Computed values

N12 predicts that the V_Nb⁰ defect (next to 4 As and 2 P) in monoclinic Ta3Nb5As3P5 (#8) (32-atom cell) has a density of states within about 0.4 eV of the Fermi level of 0.451 states/eV per atom.

optB86b-vdW gives Si substituting for Al (next to 2 As and 2 P) in InAl3P2As2 (P-4m2) (1 in 12) (remark: doubtful) a net spin moment of the cell of 0.357 μB and a largest spin moment on one atom of 0.039 μB.

HISS gives the (110) face of tetragonal Pb2SeTe (#141) (8.9 Å film) (remark: doubtful: it includes the strain energy of another functional's geometry) a surface energy of 0.23 J/m².

HSE06+D3 gives a sheet of triclinic SiAsS (#2) (4 layers) (remark: doubtful: the cell may not be fully relaxed) an electron effective mass of 0.35 electron masses.